Simulation summary

SnHfSi2O8 (space group Pm, #6), Pm configuration, 22% heteroatomic pairs by DFT-r2SCAN -> atomic volume 10.0 Å³ per atom
aluminium nitride (space group F-43m, #216) by PW91 -> G_Hill 121.7 GPa, modulus of elasticity (Hill average) 302.3 GPa, stiffness matrix element C11 284.6 GPa, stiffness matrix element C12 150.1 GPa, stiffness matrix element C44 180.9 GPa; vs experiment: AlN (P63mc): shear modulus 131 GPa; AlN (hexagonal, P63mc): Young's modulus 345 GPa
TiSiC2 (space group Pm, #6) by DFT-PBEsol (remark: doubtful: it includes the strain energy of another functional's geometry) -> formation energy from the elements -0.10 eV/atom
Mg2ZnO3 (space group C2/m, #12), biaxially strained by -1% in the (001) plane by DFT-PBEsol -> lattice parameter a 9.831 Å, lattice parameter b 2.964 Å, lattice parameter c 8.507 Å, density 4.792 g/cm^3, average nearest-neighbor distance ⟨dNN⟩ 2.093 Å, minimum first-shell coordination distance d_min of Zn 2.111 Å